Computed values

At the r2SCAN level, Ti6C3N2 in C2/m shows a Ti RMS displacement per axis at 298 K of 0.051 angstrom, a C RMS displacement per axis at 298 K of 0.057 angstrom and a N RMS displacement per axis at 298 K of 0.058 angstrom.
According to r2SCAN, gamma-Ca2GeO4 has a Ca RMS displacement per axis at 298 K of 0.083 angstrom, a Ge RMS displacement per axis at 298 K of 0.070 angstrom and an O RMS displacement per axis at 298 K of 0.087 angstrom.
At the r²SCAN+rVV10 level, barium silver hafnium selenide (Ba2Ag2HfSe5) in C2/m shows an Ag RMS displacement per axis at 298 K of 0.170 angstrom, a Ba RMS displacement per axis at 298 K of 0.109 angstrom, a Hf RMS displacement per axis at 298 K of 0.101 angstrom and a Se RMS displacement per axis at 298 K of 0.107 angstrom.
According to r²SCAN+rVV10, SrHI in P4/nmm has a Sr RMS displacement per axis at 298 K of 0.121 angstrom, a H RMS displacement per axis at 298 K of 0.168 angstrom and an I RMS displacement per axis at 298 K of 0.126 angstrom.
At the r2SCAN level, silver mercury fluoride (AgHgF4) in I4/mcm shows an Ag RMS displacement per axis at 298 K of 0.098 angstrom, a Hg RMS displacement per axis at 298 K of 0.092 angstrom and a F RMS displacement per axis at 298 K of 0.126 angstrom.
According to r²SCAN+rVV10, hexagonal GaTe has a Ga RMS displacement per axis at 298 K of 0.127 angstrom and a Te RMS displacement per axis at 298 K of 0.122 angstrom.
At the r2SCAN level, PrBi2O4I in P4/mmm shows a Pr RMS displacement per axis at 298 K of 0.079 angstrom, a Bi RMS displacement per axis at 298 K of 0.081 angstrom, an O RMS displacement per axis at 298 K of 0.088 angstrom and an I RMS displacement per axis at 298 K of 0.121 angstrom.
According to r2SCAN, double perovskite La2ZnTiO6 has a La RMS displacement per axis at 298 K of 0.077 angstrom, a Zn RMS displacement per axis at 298 K of 0.074 angstrom, a Ti RMS displacement per axis at 298 K of 0.065 angstrom and an O RMS displacement per axis at 298 K of 0.086 angstrom.
According to r2SCAN, Ir3Sn7 in Im-3m has an Ir RMS displacement per axis at 298 K of 0.063 angstrom and a Sn RMS displacement per axis at 298 K of 0.074 angstrom.
According to r2SCAN, KLi4NbO5 in P-1 has a K RMS displacement per axis at 298 K of 0.131 angstrom, a Li RMS displacement per axis at 298 K of 0.100 angstrom, a Nb RMS displacement per axis at 298 K of 0.067 angstrom and an O RMS displacement per axis at 298 K of 0.089 angstrom.
According to r2SCAN, rubidium magnesium hydride (Rb4Mg3H10) in Cmce has a Rb RMS displacement per axis at 298 K of 0.145 angstrom, a Mg RMS displacement per axis at 298 K of 0.114 angstrom and a H RMS displacement per axis at 298 K of 0.183 angstrom.
At the r²SCAN+rVV10 level, PaS2I in Pmmn shows a Pa RMS displacement per axis at 298 K of 0.087 angstrom, a S RMS displacement per axis at 298 K of 0.097 angstrom and an I RMS displacement per axis at 298 K of 0.133 angstrom.
At the r²SCAN+rVV10 level, BaCaAuBi in F-43m shows a Ba RMS displacement per axis at 298 K of 0.133 angstrom, a Ca RMS displacement per axis at 298 K of 0.151 angstrom, an Au RMS displacement per axis at 298 K of 0.228 angstrom and a Bi RMS displacement per axis at 298 K of 0.128 angstrom.
At the r2SCAN level, GeIrTe in P21/c shows a Ge RMS displacement per axis at 298 K of 0.065 angstrom, an Ir RMS displacement per axis at 298 K of 0.055 angstrom and a Te RMS displacement per axis at 298 K of 0.061 angstrom.
According to r²SCAN+rVV10, ThTe2I2 in C2/m has a Th RMS displacement per axis at 298 K of 0.118 angstrom, a Te RMS displacement per axis at 298 K of 0.151 angstrom and an I RMS displacement per axis at 298 K of 0.147 angstrom.
According to r²SCAN+rVV10, BaLaCuTe2Se in Cmcm has a Ba RMS displacement per axis at 298 K of 0.111 angstrom, a La RMS displacement per axis at 298 K of 0.094 angstrom, a Cu RMS displacement per axis at 298 K of 0.169 angstrom, a Te RMS displacement per axis at 298 K of 0.100 angstrom and a Se RMS displacement per axis at 298 K of 0.097 angstrom.